Relaxed structures from a DFT study of interstitial N at the 1/2⟨111⟩ screw dislocation in Ta (Im-3m)

They can include metastable forms and reference structures, such as a clean host or a free molecule. Learned potentials proposed many of the starting structures, and made any amorphous part.

The defect in the dipole's cell (NTa405), relaxed in PBEsol with the first 213 atoms held:
406
Lattice="20.1175 -20.9409 1.3583 20.1175 20.9409 -1.3583 0 0 8.5265" pbc="T T T"
Ta 20.804 17.443 -1.094
Ta 11.43 10.471 -0.601
Ta 15.443 8.143 -0.408
Ta 15.443 12.799 -0.393
Ta 23.48 12.792 -0.355
Ta 19.456 10.471 -0.34
Ta 19.46 15.12 -0.248
Ta 6.075 5.815 -0.018
Ta 15.485 -1.178 0.117
Ta 10.098 3.543 0.249
Ta 4.705 -1.177 0.336
Ta 10.095 8.146 0.263
Ta 27.534 -8.144 0.534
Ta 11.452 -3.509 0.509
Ta 14.115 5.815 0.529
Ta 14.104 10.471 0.475
Ta 18.118 8.146 0.607
Ta 18.118 12.797 0.62
Ta 8.746 1.156 0.714
Ta 4.737 3.485 0.741
Ta 22.138 15.115 0.682
Ta 18.129 3.491 0.756
Ta 7.401 -5.836 0.891
Ta 14.124 1.143 0.868
Ta 18.154 -1.172 1.024
Ta 8.749 5.826 1.104
Ta 18.168 -5.827 1.238
Ta 3.366 -3.504 1.169
Ta 7.351 -1.213 1.179
Ta 22.187 -12.796 1.279
Ta 22.187 -8.145 1.292
Ta 14.141 -3.52 1.258
Ta 26.201 -10.47 1.424
Ta 12.771 8.145 1.365
Ta 12.771 12.797 1.38
Ta 3.385 1.16 1.489
Ta 12.771 3.489 1.484
Ta 16.779 10.472 1.513
Ta 30.212 -8.145 1.636
Ta 10.095 -5.832 1.634
Ta 10.096 -1.192 1.639
Ta 16.785 5.818 1.579
Ta 20.796 12.794 1.581
Ta 16.786 15.125 1.607
Ta 24.825 15.109 1.56
Ta 20.804 17.443 1.748
Ta 16.803 1.158 1.829
Ta 7.421 3.49 1.853
Ta 6.049 -3.521 2.023
Ta 16.823 -3.507 2.117
Ta 12.84 -1.213 2.105
Ta 20.849 -10.471 2.239
Ta 20.847 -5.822 2.173
Ta 11.442 5.825 2.249
Ta 11.43 10.471 2.241
Ta 24.862 -12.799 2.291
Ta 16.826 -8.151 2.261
Ta 24.862 -8.143 2.306
Ta 2.035 -1.172 2.281
Ta 12.789 -5.837 2.379
Ta 6.066 1.143 2.444
Ta 15.443 8.143 2.435
Ta 15.443 12.799 2.449
Ta 28.875 -10.47 2.5
Ta 19.456 10.471 2.502
Ta 23.48 12.792 2.488
Ta 11.444 1.152 2.59
Ta 15.453 3.483 2.594
Ta 19.46 15.12 2.594
Ta 8.739 -3.509 2.764
Ta 6.075 5.815 2.825
Ta 19.502 -3.498 3.03
Ta 15.485 -1.178 2.959
Ta 23.519 -15.124 3.134
Ta 10.098 3.543 3.091
Ta 10.095 8.146 3.105
Ta 23.526 -10.471 3.228
Ta 19.508 -8.149 3.173
Ta 15.482 -5.833 3.197
Ta 23.52 -5.817 3.162
Ta 4.705 -1.177 3.178
Ta 14.104 10.471 3.317
Ta 27.534 -12.796 3.361
Ta 27.534 -8.144 3.376
Ta 11.452 -3.509 3.352
Ta 14.115 5.815 3.371
Ta 18.118 8.146 3.449
Ta 18.118 12.796 3.462
Ta 22.138 15.115 3.524
Ta 8.746 1.156 3.556
Ta 4.737 3.485 3.583
Ta 18.129 3.491 3.598
Ta 7.401 -5.836 3.733
Ta 14.124 1.143 3.71
Ta 22.175 -17.45 3.944
Ta 18.154 -1.172 3.866
Ta 8.749 5.826 3.946
Ta 3.366 -3.504 4.011
Ta 7.351 -1.213 4.021
Ta 22.187 -12.796 4.121
Ta 22.187 -8.145 4.134
Ta 18.168 -5.827 4.08
Ta 14.141 -3.52 4.1
Ta 12.771 8.145 4.207
Ta 12.771 12.797 4.222
Ta 26.201 -10.47 4.266
Ta 3.385 1.16 4.331
Ta 12.771 3.489 4.326
Ta 16.785 5.818 4.422
Ta 16.779 10.472 4.355
Ta 20.796 12.794 4.423
Ta 16.786 15.125 4.449
Ta 24.825 15.109 4.402
Ta 30.211 -8.145 4.478
Ta 10.095 -5.832 4.476
Ta 10.096 -1.192 4.481
Ta 20.804 17.443 4.59
Ta 16.803 1.158 4.671
Ta 7.421 3.49 4.695
Ta 6.049 -3.521 4.865
Ta 12.84 -1.213 4.947
Ta 20.846 -5.822 5.015
Ta 16.823 -3.507 4.959
Ta 24.862 -12.799 5.134
Ta 20.849 -10.471 5.081
Ta 16.826 -8.151 5.103
Ta 24.862 -8.143 5.149
Ta 2.035 -1.172 5.123
Ta 11.441 5.825 5.091
Ta 11.43 10.471 5.083
Ta 12.789 -5.837 5.221
Ta 28.875 -10.47 5.342
Ta 6.066 1.143 5.286
Ta 15.443 8.143 5.277
Ta 19.456 10.471 5.344
Ta 15.443 12.799 5.292
Ta 23.48 12.792 5.33
Ta 11.444 1.152 5.432
Ta 15.453 3.483 5.436
Ta 19.46 15.12 5.436
Ta 8.739 -3.509 5.606
Ta 6.075 5.815 5.667
Ta 15.485 -1.178 5.801
Ta 19.502 -3.498 5.872
Ta 10.098 3.543 5.934
Ta 10.094 8.146 5.947
Ta 23.519 -15.124 5.976
Ta 19.508 -8.149 6.015
Ta 15.482 -5.833 6.039
Ta 23.52 -5.817 6.004
Ta 4.705 -1.177 6.02
Ta 23.526 -10.471 6.07
Ta 27.534 -12.796 6.204
Ta 27.534 -8.144 6.218
Ta 11.452 -3.509 6.194
Ta 14.115 5.815 6.213
Ta 14.104 10.471 6.159
Ta 18.118 8.146 6.291
Ta 18.118 12.796 6.304
Ta 8.746 1.156 6.398
Ta 4.736 3.485 6.425
Ta 18.129 3.491 6.441
Ta 22.138 15.115 6.365
Ta 7.401 -5.836 6.575
Ta 14.124 1.143 6.553
Ta 18.154 -1.172 6.708
Ta 22.175 -17.45 6.786
Ta 8.749 5.826 6.788
Ta 18.168 -5.827 6.922
Ta 3.366 -3.504 6.854
Ta 14.141 -3.52 6.942
Ta 7.351 -1.213 6.863
Ta 22.187 -12.796 6.963
Ta 22.187 -8.145 6.976
Ta 12.771 8.145 7.049
Ta 26.201 -10.47 7.108
Ta 12.771 12.797 7.063
Ta 3.385 1.16 7.173
Ta 12.771 3.489 7.168
Ta 16.779 10.472 7.197
Ta 24.825 15.109 7.244
Ta 30.211 -8.145 7.32
Ta 10.095 -5.832 7.318
Ta 10.096 -1.192 7.323
Ta 16.785 5.818 7.263
Ta 20.796 12.794 7.264
Ta 16.786 15.125 7.291
Ta 16.803 1.158 7.513
Ta 7.421 3.49 7.536
Ta 6.049 -3.521 7.707
Ta 16.823 -3.507 7.802
Ta 12.839 -1.213 7.789
Ta 20.849 -10.471 7.924
Ta 16.826 -8.151 7.946
Ta 20.847 -5.822 7.858
Ta 11.442 5.825 7.933
Ta 24.862 -12.799 7.976
Ta 24.862 -8.143 7.991
Ta 2.035 -1.172 7.965
Ta 12.789 -5.837 8.063
Ta 6.066 1.143 8.128
Ta 28.875 -10.47 8.185
Ta 11.444 1.152 8.274
Ta 15.453 3.483 8.277
Ta 8.739 -3.509 8.448
Ta 19.502 -3.498 8.715
Ta 23.519 -15.124 8.819
Ta 23.52 -5.817 8.846
Ta 23.526 -10.471 8.913
Ta 19.508 -8.149 8.858
Ta 15.482 -5.833 8.882
Ta 27.534 -12.796 9.046
Ta 22.175 -17.45 9.629
Ta 27.521 10.465 -0.526
Ta 23.475 8.158 -0.353
Ta 19.455 5.825 -0.273
Ta 23.455 3.504 -0.206
Ta 19.472 1.162 -0.063
Ta 34.341 3.515 -0.138
Ta 19.48 19.773 -0.012
Ta 23.493 -1.168 0.078
Ta 30.209 1.283 0.258
N 30.21 3.514 0.261
Ta 30.21 5.732 0.264
Ta 27.541 -3.485 0.408
Ta 36.929 -1.169 0.402
Ta 26.167 8.154 0.506
Ta 26.172 12.791 0.497
Ta 11.442 -8.155 0.597
Ta 22.138 10.475 0.599
Ta 32.977 1.203 0.68
Ta 26.081 3.515 0.653
Ta 22.126 5.835 0.67
Ta 31.556 -5.823 0.796
Ta 18.13 17.448 0.794
Ta 22.137 1.162 0.886
Ta 26.18 -1.147 1.03
Ta 32.934 5.838 0.973
Ta 22.175 -3.494 1.145
Ta 18.179 -15.107 1.207
Ta 35.566 -3.486 1.159
Ta 31.564 -1.133 1.195
Ta 18.168 -10.469 1.299
Ta 28.863 8.146 1.31
Ta 14.138 -12.787 1.384
Ta 14.134 -8.15 1.409
Ta 26.193 -5.814 1.368
Ta 35.619 1.166 1.544
Ta 24.825 10.475 1.485
Ta 10.094 -10.477 1.629
Ta 30.214 -3.536 1.649
Ta 28.636 3.493 1.584
Ta 24.799 5.842 1.564
Ta 20.793 8.154 1.572
Ta 20.796 3.499 1.717
Ta 24.791 1.166 1.802
Ta 20.834 -19.78 1.906
Ta 34.23 -5.815 1.919
Ta 31.564 3.519 1.921
Ta 20.825 -1.169 1.969
Ta 16.85 -17.439 2.075
Ta 20.85 -15.118 2.145
Ta 24.855 -3.485 2.146
Ta 28.866 -1.137 2.126
Ta 31.554 8.139 2.059
Ta 16.83 -12.785 2.242
Ta 34.239 -1.142 2.293
Ta 27.52 10.469 2.315
Ta 12.784 -10.477 2.424
Ta 27.467 5.87 2.415
Ta 28.866 -5.822 2.491
Ta 38.281 1.165 2.451
Ta 23.473 8.157 2.488
Ta 23.455 3.507 2.642
Ta 19.454 5.824 2.57
Ta 8.746 -8.155 2.664
Ta 27.419 1.172 2.7
Ta 34.297 3.519 2.695
Ta 19.472 1.162 2.78
Ta 19.482 19.774 2.829
Ta 32.882 -3.484 2.897
Ta 23.495 -1.164 2.919
Ta 19.512 -17.443 2.988
Ta 30.187 1.197 3.113
Ta 30.196 5.834 3.117
Ta 15.498 -15.102 3.16
Ta 19.511 -12.79 3.156
Ta 36.922 -1.165 3.243
Ta 15.478 -10.469 3.254
Ta 27.541 -3.487 3.25
Ta 26.173 12.79 3.339
Ta 11.441 -8.157 3.438
Ta 26.161 8.164 3.351
Ta 22.137 10.475 3.441
Ta 32.959 1.227 3.513
Ta 26.138 3.522 3.513
Ta 22.124 5.834 3.513
Ta 31.556 -5.823 3.638
Ta 18.13 17.45 3.637
Ta 22.138 1.166 3.727
Ta 32.916 5.832 3.806
Ta 26.173 -1.155 3.882
Ta 22.177 -3.491 3.987
Ta 35.567 -3.487 4
Ta 31.564 -1.137 4.044
Ta 18.174 -15.11 4.051
Ta 18.168 -10.469 4.141
Ta 14.132 -12.788 4.225
Ta 26.194 -5.815 4.21
Ta 28.86 8.152 4.157
Ta 14.133 -8.151 4.25
Ta 28.826 3.512 4.307
Ta 24.825 10.475 4.329
Ta 35.611 1.169 4.38
Ta 24.808 5.842 4.408
Ta 20.793 8.154 4.414
Ta 10.095 -10.478 4.469
Ta 30.209 -3.534 4.493
Ta 24.811 1.171 4.648
Ta 20.797 3.499 4.559
Ta 20.833 -19.779 4.747
Ta 31.595 3.51 4.741
Ta 34.229 -5.816 4.761
Ta 20.824 -1.168 4.811
Ta 16.836 -17.437 4.916
Ta 31.562 8.152 4.904
Ta 20.849 -15.118 4.986
Ta 24.857 -3.486 4.99
Ta 28.857 -1.133 4.971
Ta 16.828 -12.785 5.083
Ta 34.249 -1.155 5.13
Ta 27.505 5.832 5.245
Ta 27.518 10.473 5.158
Ta 12.788 -10.468 5.267
Ta 28.866 -5.822 5.334
Ta 38.284 1.165 5.291
Ta 23.477 8.157 5.332
Ta 19.456 5.824 5.412
Ta 8.747 -8.154 5.506
Ta 27.463 1.224 5.524
Ta 23.47 3.507 5.478
Ta 34.284 3.523 5.53
Ta 19.473 1.163 5.622
Ta 32.88 -3.49 5.737
Ta 19.481 19.772 5.671
Ta 19.508 -17.442 5.83
Ta 23.5 -1.164 5.763
Ta 30.234 1.196 5.929
Ta 30.225 5.835 5.938
Ta 15.496 -15.099 5.999
Ta 19.513 -12.788 5.998
Ta 15.48 -10.467 6.096
Ta 27.538 -3.484 6.091
Ta 36.928 -1.166 6.087
Ta 26.174 8.154 6.192
Ta 26.173 12.79 6.182
Ta 11.441 -8.155 6.281
Ta 33.002 1.172 6.337
Ta 26.126 3.519 6.347
Ta 22.138 10.474 6.283
Ta 22.13 5.832 6.353
Ta 31.556 -5.823 6.48
Ta 18.132 17.447 6.479
Ta 22.142 1.166 6.567
Ta 32.954 5.869 6.637
Ta 26.183 -1.143 6.719
Ta 22.177 -3.492 6.83
Ta 35.568 -3.487 6.844
Ta 18.18 -15.108 6.891
Ta 31.557 -1.145 6.888
Ta 18.168 -10.468 6.984
Ta 28.868 8.139 7.003
Ta 14.143 -12.778 7.065
Ta 14.134 -8.151 7.093
Ta 26.192 -5.814 7.052
Ta 28.857 3.519 7.128
Ta 35.631 1.164 7.226
Ta 24.806 5.84 7.247
Ta 24.828 10.473 7.169
Ta 10.093 -10.478 7.314
Ta 30.204 -3.537 7.335
Ta 20.795 8.153 7.256
Ta 20.794 3.499 7.4
Ta 24.803 1.167 7.485
Ta 31.784 3.493 7.464
Ta 20.833 -19.78 7.589
Ta 34.23 -5.815 7.603
Ta 20.826 -1.168 7.652
Ta 16.85 -17.436 7.753
Ta 20.851 -15.117 7.829
Ta 24.856 -3.484 7.831
Ta 28.858 -1.128 7.819
Ta 31.559 8.146 7.753
Ta 16.832 -12.786 7.927
Ta 34.243 -1.148 7.981
Ta 12.786 -10.472 8.11
Ta 38.285 1.162 8.133
Ta 27.486 5.838 8.079
Ta 28.866 -5.822 8.176
Ta 8.748 -8.157 8.349
Ta 27.444 1.202 8.358
Ta 32.881 -3.487 8.58
Ta 19.509 -17.443 8.671
Ta 15.505 -15.1 8.842
Ta 19.513 -12.789 8.84
Ta 15.481 -10.467 8.94

The defect in the dipole's cell (NTa405), relaxed in PBEsol with the first 213 atoms held:
406
Lattice="20.1175 -20.9409 1.3583 20.1175 20.9409 -1.3583 0 0 8.5265" pbc="T T T"
Ta 27.516 10.471 -0.531
Ta 15.443 8.143 -0.408
Ta 23.479 8.151 -0.363
Ta 23.48 12.792 -0.355
Ta 19.458 5.823 -0.274
Ta 19.456 10.471 -0.34
Ta 19.476 1.164 -0.065
Ta 6.075 5.815 -0.018
Ta 15.485 -1.178 0.117
Ta 10.098 3.543 0.249
Ta 4.705 -1.177 0.336
Ta 11.452 -3.509 0.509
Ta 14.115 5.815 0.529
Ta 26.17 8.152 0.489
Ta 26.17 12.791 0.496
Ta 11.443 -8.153 0.598
Ta 18.118 8.146 0.607
Ta 22.138 10.472 0.596
Ta 8.746 1.156 0.714
Ta 4.737 3.485 0.741
Ta 22.137 5.828 0.661
Ta 22.138 15.115 0.682
Ta 18.129 3.491 0.756
Ta 7.401 -5.836 0.891
Ta 14.124 1.143 0.868
Ta 18.154 -1.172 1.024
Ta 8.749 5.826 1.104
Ta 18.168 -5.827 1.238
Ta 3.366 -3.504 1.169
Ta 7.351 -1.213 1.179
Ta 22.187 -12.796 1.279
Ta 18.167 -10.471 1.303
Ta 14.141 -3.52 1.258
Ta 14.135 -8.151 1.41
Ta 3.385 1.16 1.489
Ta 12.771 3.489 1.484
Ta 24.824 10.471 1.48
Ta 10.094 -10.47 1.628
Ta 10.095 -5.832 1.634
Ta 10.096 -1.192 1.639
Ta 16.785 5.818 1.579
Ta 20.797 8.15 1.568
Ta 20.796 12.794 1.581
Ta 24.825 15.109 1.56
Ta 20.803 3.499 1.711
Ta 16.803 1.158 1.829
Ta 7.421 3.49 1.853
Ta 6.049 -3.521 2.023
Ta 20.845 -15.119 2.147
Ta 16.823 -3.507 2.117
Ta 12.84 -1.213 2.105
Ta 20.849 -10.471 2.239
Ta 11.442 5.825 2.249
Ta 16.825 -12.791 2.253
Ta 24.862 -12.799 2.291
Ta 16.826 -8.151 2.261
Ta 2.035 -1.172 2.281
Ta 27.516 10.471 2.311
Ta 12.789 -10.47 2.43
Ta 12.789 -5.837 2.379
Ta 6.066 1.143 2.444
Ta 15.443 8.143 2.435
Ta 23.479 8.151 2.48
Ta 19.456 10.471 2.502
Ta 23.48 12.792 2.488
Ta 11.444 1.152 2.59
Ta 15.453 3.483 2.594
Ta 19.458 5.823 2.568
Ta 8.746 -8.153 2.663
Ta 8.739 -3.509 2.764
Ta 19.476 1.164 2.777
Ta 6.075 5.815 2.825
Ta 19.502 -3.498 3.03
Ta 15.485 -1.178 2.959
Ta 23.519 -15.124 3.134
Ta 10.098 3.543 3.091
Ta 19.509 -12.793 3.16
Ta 19.508 -8.149 3.173
Ta 15.482 -5.833 3.197
Ta 4.705 -1.177 3.178
Ta 15.481 -10.47 3.261
Ta 26.17 8.152 3.331
Ta 26.17 12.791 3.339
Ta 11.443 -8.153 3.44
Ta 11.452 -3.509 3.352
Ta 14.115 5.815 3.371
Ta 18.118 8.146 3.449
Ta 22.138 10.472 3.438
Ta 22.137 5.828 3.503
Ta 22.138 15.115 3.524
Ta 8.746 1.156 3.556
Ta 4.737 3.485 3.583
Ta 18.129 3.491 3.598
Ta 7.401 -5.836 3.733
Ta 14.124 1.143 3.71
Ta 22.175 -17.45 3.944
Ta 18.154 -1.172 3.866
Ta 8.749 5.826 3.946
Ta 3.366 -3.504 4.011
Ta 7.351 -1.213 4.021
Ta 22.187 -12.796 4.121
Ta 18.167 -10.471 4.145
Ta 18.168 -5.827 4.08
Ta 14.141 -3.52 4.1
Ta 14.135 -8.151 4.252
Ta 3.385 1.16 4.331
Ta 12.771 3.489 4.326
Ta 24.824 10.471 4.322
Ta 16.785 5.818 4.422
Ta 20.797 8.15 4.41
Ta 20.796 12.794 4.423
Ta 24.825 15.109 4.402
Ta 10.094 -10.47 4.47
Ta 10.095 -5.832 4.476
Ta 10.096 -1.192 4.481
Ta 20.803 3.499 4.553
Ta 16.803 1.158 4.671
Ta 7.421 3.49 4.695
Ta 6.049 -3.521 4.865
Ta 12.84 -1.213 4.947
Ta 20.845 -15.119 4.989
Ta 16.823 -3.507 4.959
Ta 16.824 -12.791 5.095
Ta 24.862 -12.799 5.134
Ta 20.849 -10.471 5.081
Ta 16.826 -8.151 5.103
Ta 2.035 -1.172 5.123
Ta 11.441 5.825 5.091
Ta 12.789 -5.837 5.221
Ta 27.516 10.471 5.153
Ta 12.789 -10.47 5.272
Ta 6.066 1.143 5.286
Ta 15.443 8.143 5.277
Ta 23.479 8.151 5.322
Ta 19.456 10.471 5.344
Ta 23.48 12.792 5.33
Ta 11.444 1.152 5.432
Ta 15.453 3.483 5.436
Ta 19.458 5.823 5.41
Ta 8.746 -8.153 5.505
Ta 8.739 -3.509 5.606
Ta 19.476 1.164 5.619
Ta 6.075 5.815 5.667
Ta 15.485 -1.178 5.801
Ta 19.502 -3.498 5.872
Ta 10.098 3.543 5.934
Ta 23.519 -15.124 5.976
Ta 19.509 -12.793 6.002
Ta 19.508 -8.149 6.015
Ta 15.482 -5.833 6.039
Ta 4.705 -1.177 6.02
Ta 15.481 -10.47 6.103
Ta 11.452 -3.509 6.194
Ta 14.115 5.815 6.213
Ta 26.17 8.152 6.173
Ta 26.17 12.791 6.181
Ta 11.443 -8.153 6.282
Ta 22.137 5.828 6.345
Ta 18.118 8.146 6.291
Ta 22.138 10.472 6.28
Ta 8.746 1.156 6.398
Ta 4.736 3.485 6.425
Ta 18.129 3.491 6.441
Ta 22.138 15.115 6.365
Ta 7.401 -5.836 6.575
Ta 14.124 1.143 6.553
Ta 18.154 -1.172 6.708
Ta 22.175 -17.45 6.786
Ta 8.749 5.826 6.788
Ta 18.168 -5.827 6.922
Ta 3.366 -3.504 6.854
Ta 14.141 -3.52 6.942
Ta 7.351 -1.213 6.863
Ta 22.187 -12.796 6.963
Ta 18.167 -10.471 6.987
Ta 14.135 -8.151 7.094
Ta 3.385 1.16 7.173
Ta 12.771 3.489 7.168
Ta 24.824 10.471 7.163
Ta 24.825 15.109 7.244
Ta 10.094 -10.47 7.313
Ta 10.095 -5.832 7.318
Ta 10.096 -1.192 7.323
Ta 16.785 5.818 7.263
Ta 20.797 8.15 7.252
Ta 20.796 12.794 7.264
Ta 20.803 3.499 7.395
Ta 16.803 1.158 7.513
Ta 7.421 3.49 7.536
Ta 6.049 -3.521 7.707
Ta 20.845 -15.119 7.831
Ta 16.823 -3.507 7.802
Ta 12.839 -1.213 7.789
Ta 16.824 -12.791 7.938
Ta 20.849 -10.471 7.924
Ta 16.826 -8.151 7.946
Ta 11.442 5.825 7.933
Ta 24.862 -12.799 7.976
Ta 2.035 -1.172 7.965
Ta 12.789 -10.47 8.114
Ta 12.789 -5.837 8.063
Ta 6.066 1.143 8.128
Ta 8.746 -8.153 8.347
Ta 11.444 1.152 8.274
Ta 15.453 3.483 8.277
Ta 8.739 -3.509 8.448
Ta 19.502 -3.498 8.715
Ta 23.519 -15.124 8.819
Ta 19.508 -12.793 8.845
Ta 15.481 -10.47 8.946
Ta 19.508 -8.149 8.858
Ta 15.482 -5.833 8.882
Ta 22.175 -17.45 9.629
Ta 20.803 17.441 -1.095
Ta 11.434 10.46 -0.609
Ta 15.447 12.802 -0.399
Ta 23.483 3.506 -0.217
Ta 19.456 15.121 -0.248
Ta 34.267 3.54 -0.13
Ta 19.478 19.776 -0.007
Ta 23.513 -1.155 0.086
Ta 30.247 1.2 0.212
Ta 30.208 5.841 0.264
Ta 10.097 8.14 0.26
Ta 27.493 -3.526 0.432
Ta 36.926 -1.158 0.413
Ta 27.524 -8.171 0.532
Ta 14.11 10.469 0.468
Ta 26.169 3.52 0.641
Ta 18.118 12.798 0.617
Ta 32.98 1.251 0.696
Ta 31.573 -5.892 0.756
Ta 18.121 17.45 0.798
Ta 22.156 1.171 0.88
Ta 32.906 5.853 1.005
Ta 26.216 -1.146 1.089
Ta 18.171 -15.112 1.216
Ta 22.177 -3.488 1.153
Ta 35.556 -3.48 1.165
Ta 31.613 -1.128 1.224
Ta 22.181 -8.147 1.293
Ta 28.862 8.156 1.3
Ta 14.136 -12.786 1.401
Ta 26.197 -10.479 1.425
Ta 26.171 -5.838 1.374
Ta 28.855 3.504 1.377
Ta 12.774 8.143 1.362
Ta 12.774 12.789 1.363
Ta 30.124 -3.713 1.476
Ta 24.825 5.832 1.541
Ta 16.781 10.472 1.511
Ta 30.208 -8.177 1.625
Ta 35.615 1.191 1.558
Ta 16.776 15.13 1.603
Ta 20.802 17.441 1.747
Ta 24.83 1.176 1.788
Ta 20.832 -19.778 1.909
Ta 34.228 -5.819 1.903
Ta 20.831 -1.163 1.969
Ta 31.568 3.54 1.963
Ta 16.832 -17.43 2.085
Ta 31.559 8.161 2.077
Ta 20.843 -5.822 2.177
Ta 24.851 -3.482 2.175
Ta 11.435 10.463 2.232
Ta 24.847 -8.153 2.31
Ta 34.264 -1.119 2.31
Ta 28.945 -1.276 2.409
Ta 27.517 5.837 2.358
Ta 15.442 12.805 2.442
Ta 28.876 -10.486 2.497
Ta 28.829 -5.892 2.496
Ta 38.278 1.175 2.461
Ta 27.476 1.19 2.624
Ta 23.486 3.506 2.624
Ta 19.457 15.122 2.594
Ta 34.269 3.545 2.714
N 30.9 -2.346 2.811
Ta 19.477 19.775 2.834
Ta 32.813 -3.45 2.873
Ta 23.508 -1.156 2.927
Ta 19.506 -17.442 2.994
Ta 30.225 1.231 3.046
Ta 30.208 5.845 3.105
Ta 10.097 8.142 3.102
Ta 15.489 -15.099 3.178
Ta 23.521 -10.474 3.23
Ta 23.509 -5.821 3.168
Ta 27.498 -3.539 3.294
Ta 36.921 -1.156 3.256
Ta 14.108 10.474 3.31
Ta 27.534 -12.802 3.363
Ta 27.519 -8.17 3.378
Ta 32.979 1.272 3.537
Ta 26.169 3.516 3.48
Ta 18.116 12.8 3.458
Ta 31.537 -5.848 3.614
Ta 18.123 17.451 3.64
Ta 22.155 1.173 3.722
Ta 32.906 5.854 3.849
Ta 26.2 -1.151 3.917
Ta 22.177 -3.487 3.994
Ta 35.555 -3.476 4.004
Ta 18.172 -15.111 4.059
Ta 22.182 -8.146 4.136
Ta 28.862 8.157 4.141
Ta 14.136 -12.784 4.243
Ta 26.171 -5.831 4.22
Ta 31.58 -0.981 4.203
Ta 28.853 3.517 4.216
Ta 12.774 8.144 4.204
Ta 12.772 12.802 4.202
Ta 26.196 -10.48 4.268
Ta 30.176 -3.515 4.431
Ta 35.612 1.189 4.403
Ta 24.823 5.833 4.382
Ta 16.781 10.475 4.352
Ta 16.777 15.131 4.443
Ta 30.208 -8.166 4.467
Ta 24.818 1.178 4.628
Ta 20.804 17.442 4.588
Ta 34.214 -5.801 4.737
Ta 20.832 -19.778 4.752
Ta 20.83 -1.163 4.811
Ta 31.571 3.543 4.809
Ta 16.833 -17.429 4.928
Ta 31.559 8.161 4.92
Ta 20.844 -5.821 5.019
Ta 24.85 -3.479 5.017
Ta 11.435 10.467 5.074
Ta 24.851 -8.15 5.154
Ta 28.84 -1.173 5.239
Ta 34.264 -1.116 5.167
Ta 27.516 5.841 5.199
Ta 28.875 -10.481 5.34
Ta 28.845 -5.862 5.329
Ta 38.276 1.174 5.303
Ta 15.446 12.802 5.284
Ta 19.459 15.122 5.436
Ta 27.446 1.235 5.469
Ta 23.481 3.509 5.465
Ta 34.267 3.537 5.557
Ta 32.875 -3.469 5.724
Ta 19.478 19.776 5.677
Ta 19.506 -17.441 5.836
Ta 23.502 -1.154 5.77
Ta 30.219 1.234 5.907
Ta 30.209 5.844 5.949
Ta 10.097 8.14 5.944
Ta 15.486 -15.103 6.021
Ta 23.512 -5.817 6.009
Ta 23.523 -10.474 6.073
Ta 27.527 -3.519 6.127
Ta 36.927 -1.156 6.1
Ta 27.535 -12.801 6.204
Ta 27.526 -8.16 6.22
Ta 14.111 10.469 6.151
Ta 26.163 3.528 6.325
Ta 18.119 12.799 6.301
Ta 31.547 -5.833 6.444
Ta 32.954 1.222 6.391
Ta 18.132 17.451 6.481
Ta 22.153 1.174 6.565
Ta 32.908 5.85 6.688
Ta 22.175 -3.486 6.836
Ta 35.57 -3.477 6.844
Ta 26.19 -1.147 6.768
Ta 18.171 -15.112 6.9
Ta 22.182 -8.147 6.978
Ta 31.551 -1.116 6.953
Ta 12.774 8.142 7.045
Ta 28.863 8.156 6.984
Ta 12.782 12.782 7.044
Ta 14.136 -12.785 7.086
Ta 26.198 -10.477 7.11
Ta 26.178 -5.825 7.056
Ta 28.854 3.518 7.065
Ta 35.607 1.186 7.242
Ta 24.823 5.835 7.224
Ta 16.782 10.473 7.195
Ta 30.212 -8.166 7.306
Ta 30.197 -3.549 7.268
Ta 16.78 15.132 7.289
Ta 24.822 1.183 7.471
Ta 20.832 -19.778 7.593
Ta 34.23 -5.813 7.581
Ta 20.83 -1.162 7.655
Ta 31.569 3.532 7.65
Ta 16.831 -17.429 7.771
Ta 31.56 8.16 7.762
Ta 20.845 -5.821 7.861
Ta 24.845 -3.486 7.857
Ta 24.851 -8.152 7.996
Ta 34.25 -1.128 7.999
Ta 27.518 5.839 8.044
Ta 28.877 -1.212 8.062
Ta 38.278 1.174 8.145
Ta 28.876 -10.486 8.18
Ta 28.858 -5.853 8.165
Ta 27.469 1.224 8.307
Ta 32.888 -3.499 8.547
Ta 19.507 -17.441 8.678
Ta 15.486 -15.102 8.862
Ta 23.522 -10.474 8.915
Ta 23.512 -5.821 8.854
Ta 27.534 -12.802 9.046
